1. Ru(0001) with a quarter monolayer of atomic oxygen adsorbed at hcp hollows in a (2×2) arrangement, Si atom (bonded to 2 F, and to O and Ru of the surface) of intact adsorbed SiF2, surface coverage 0.99 nm⁻²: RPBE ΔSCF on r2SCAN+rVV10 geometries (remark: not checked against measurements; a bond of the surface opens) Si 2p3/2 BE shift from Si with 2 bonded F neighbors in SiF₂ vapor (WF of the adsorbate-free surface added) -4.12 eV
2. single Pb atom adsorbed on monolayer 1T-ZrS₂: r2SCAN+rVV10 (remark: may depend on the cell and k-mesh) shortest distance to an S atom at the transition state of the lowest-barrier hop 2.60 angstrom, vertical distance above the clean surface's outermost atom at the saddle of the minimum-barrier hop 1.73 angstrom, QTAIM (Bader) charge at the saddle point of the lowest-barrier hop 1.09 e, magnitude of the adatom's Hirshfeld magnetic moment (spin only) at the easiest hop's transition state 0.00 Bohr magnetons
3. hexagonal HfB₂ (P6/mmm), Fᵢ diffusion, easiest diffusion direction, lying in (001): r2SCAN+rVV10 + harmonic transition-state theory on rescaled r2SCAN geometries and vibrations (remark: not checked against measurements; most of the impurity would be trapped at vacancies, so a measured diffusivity would be lower) log₁₀[D(100 °C)/(m² s⁻¹)] -25.9, log₁₀[D(400 °C)/(m² s⁻¹)] -17.0, log₁₀[D(800 °C)/(m² s⁻¹)] -12.9, diffusion activation energy Q (from the slope of the Arrhenius plot at 400 °C) 1.48 eV, log₁₀ of the diffusivity prefactor in m²/s at 400 °C -6.0
4. orthorhombic ZrSi₂ (Cmcm), vacancy-assisted La migration, Si-site substitution with a V_Si partner, c < a < b setting: RPBE on r2SCAN geometries (remark: the same calculation in r2SCAN missed its lab check) activation energy of diffusion at a fixed vacancy concentration -0.43 eV
5. wurtzite Al₀.₆₇Sc₀.₃₃N(0001) film sandwiched between two Mo(110) electrodes under short-circuit boundary conditions, 8 cation planes thick, ordered alloy with zigzag chains of the rarer cation, bcc Mo strained to fit the film, abrupt single-domain model, with 1/3 N removed and 1/3 O added for each outermost cation at its top interface: PBEsol with a finer k-mesh on r2SCAN+rVV10 geometries (remark: not checked against measurements) excess energy of the P↑ state over the P↓ state -0.27 J m-2
6. F-terminated m-ZrO₂(1̄11) (18.0 F nm⁻²), ligand transfer F* + SiCl4 → Cl* + SiFCl3, which hands Cl to a top Zr atom (originally bonded to 5 F and 3 O; already with 2 Cl in place of as many F), cell area 1.33 nm²: HSE06-D3(BJ)//r2SCAN+rVV10 (remark: r2SCAN+rVV10 missed its lab check on barriers; a higher saddle may lie on the way; a lower path may exist; the saddle may be that of another motion; the starting surface has a lower form; the surface is metastable, as it has a lower form) ΔE‡ relative to the adsorbed state 1.76 eV, apparent activation barrier relative to the separated reactants 1.13 eV, reverse activation barrier relative to the adsorbed products 1.35 eV, overall barrier including desorption (largest rise from any state to a later one) 1.76 eV
7. baddeleyite-type HfO₂, (Sc_Hf–V_O) defect complex, charge 0, spin 1/2, on the O site with 3 Hf at a mean 2.08 Å, about C1 symmetry, nucleus: O with 3 Hf at 2.10 to 2.26 Å and 1 Sc at 2.23 Å, 4.43 Å from the atom with the most spin: HSE06 atomic p spin population ρp (PAW sphere) 0.014 electrons
8. amorphous InGaZnO_x (In/Ga/Zn molar ratio 1/4/1), O atom (bonded to 3 Ga; 3.95 Å from the defect) at interstitial H (charge +1; as a hydroxyl; nearest metals Zn at 2.4 Å, Ga at 2.6 Å, In at 2.7 Å, Ga at 2.9 Å and Ga at 3.3 Å): LAK on r2SCAN geometries (remark: such values missed their lab check; a learned potential made the glass) ¹⁷O C_Q 6.22 MHz
9. dissociation of adsorbed CCCH₂CHC(O)O into adsorbed CCCH₂CC(O)O and H on Ir(100): r2SCAN+rVV10//rev-vdW-DF2 (remark: the same calculation in rev-vdW-DF2 missed its lab check) activation energy from the adsorbed reactant 0.56 eV
10. hydroxylated (101) face of α-cristobalite SiO₂ with 4.9 OH nm⁻² present as single silanols, band of the Si-O stretch of O bonded to Hf and Si (mixed with the bend of OH bonded to Hf and Si; one mode per cell) at the reacting site after the step O-HfCl2(OH)* + H2O → O-HfCl(OH)2* + HCl (earlier: HfCl4 binds at O-H and loses Cl as HCl, then H2O replaces the grafted group's Cl with OH, releasing HCl), simulation cell of 1.6 nm²: r2SCAN+rVV10 (remark: such values missed their lab check in r2SCAN+rVV10; the product may have lower forms) harm. freq. 1021 cm-1
11. 2H-AlN, (Si_Al–V_N) defect complex, charge -1, Cs symmetry, local vibrational mode: the 2nd highest of 2, in a phonon gap: r2SCAN (remark: its lab check passed, but had no case like this) harm. freq. 593 cm-1
12. entrance-channel complex of the gas-phase SiH₂IOH + H₂O → SiH₂(OH)₂ + HI protolysis, 2S+1 = 1: PBE0-D3(BJ)//ωB97X-D3(BJ) (remark: not checked against measurements) enthalpy change from the free reactants at 298 K -31.2 kJ/mol